Calculated properties

Task: estimate the DFT-PBEsol result for TiNbC₂ [Pmm2] (lattice parameters set to WNbC₂ values).
Answer: DOS within ~0.2 eV of E_F 0.834 states/eV per atom and Fermi-surface average of v_F 2.723 10⁵ m/s

Q: What does WC give for ScAg₅ [P6̄2m]?
A: The DOS within ~0.2 eV of E_F is 0.533 states/eV per atom.

Task: estimate the DFT-r2SCAN result for W₂Rh₂CuAl₃ [P4mm] (lattice parameters set to W₂Ag₂CuAl₃ values).
Answer: DOS within ~0.2 eV of E_F 0.493 states/eV per atom

Q: What does rev-vdW-DF2 give for Rh₂CuSi [Fm3̄m]?
A: The DOS within ~0.2 eV of E_F is 0.413 states/eV per atom and the Fermi-surface average of v_F is 5.005 10⁵ m/s.

Task: estimate the DFT (LDA) result for HfPd₅Zn [P4/mmm] (lattice parameters set to NbPd₅Zn values).
Answer: DOS within ~0.2 eV of E_F 0.543 states/eV per atom

Task: estimate the BEEF-vdW result for La3YBi4 [Cmmm] (+6.75% shear strain between [100] and [001]).
Answer: DOS within ~0.2 eV of E_F 0.129 states/eV per atom, energy relative to the unstrained structure 26.16 meV per atom and shear stress component 3.443 GPa

Q: What does HSE12s give for Hf₄Mo [I4/m]?
A: The DOS within ~0.2 eV of E_F is 0.899 states/eV per atom.

Task: estimate the DFT-HSE06 result for HfTi₃N₄ [I4/mmm].
Answer: DOS within ~0.2 eV of E_F 0.322 states/eV per atom

Q: What does DFT-PBEsol give for Pt3Rh [Pm-3m] (at 4 GPa)?
A: The DOS within ~0.2 eV of E_F is 1.759 states/eV per atom and the Fermi-surface average of v_F is 3.268 10⁵ m/s.

Q: What does WC give for h-zirconium ruthenium phosphide [P6̄2m] (remark: doubtful: the average over energy may be far from the value at the Fermi level itself, and can even change the other way)?
A: The DOS within ~0.2 eV of E_F is 0.649 states/eV per atom.

Q: What does DFT-r2SCAN give for ZrTiAg [P4/mmm]?
A: The DOS within ~0.2 eV of E_F is 0.565 states/eV per atom, the direction-averaged Drude plasma frequency is 3.207 eV, the basal-plane Drude plasma energy ħω_p is 3.078 eV, the c-axis Drude plasma frequency is 3.451 eV, the orientation-averaged ρλ product is 18.97 10⁻¹⁶ Ω m² and the basal-plane ρλ is 20.29 10⁻¹⁶ Ω m².

Task: estimate the DFT-r2SCAN result for Ba₄ZnCd [Cmmm] (-4.5% biaxial strain in (001), no Poisson relaxation).
Answer: DOS within ~0.2 eV of E_F 0.999 states/eV per atom, energy relative to the unstrained structure 21.74 meV per atom and direction-averaged in-plane stress σ_ip (positive for tension) -1.875 GPa

Task: estimate the BEEF-vdW result for Ir3Cu [P4/mmm].
Answer: DOS within ~0.2 eV of E_F 0.796 states/eV per atom, Fermi-surface average of v_F 4.768 10⁵ m/s, Voigt–Reuss–Hill shear modulus 141.8 GPa, polycrystalline Young's modulus (Hill) 358.3 GPa, elastic tensor component C11 502.6 GPa and elastic tensor component C12 118.5 GPa

Q: What does WC give for Y₂RhPd [Fm3̄m]?
A: The DOS within ~0.2 eV of E_F is 0.533 states/eV per atom and the Fermi-surface average of v_F is 6.412 10⁵ m/s.

Q: What does DFT-HSE06 give for ε-Ag₃Sn?
A: The DOS within ~0.2 eV of E_F is 0.212 states/eV per atom.

Task: estimate the DFT-PBEsol result for InTeS [Cmcm] (external pressure of 4.5 GPa) (remark: doubtful: the k-mesh, or the interpolation on it, may be too coarse).
Answer: DOS within ~0.2 eV of E_F 0.206 states/eV per atom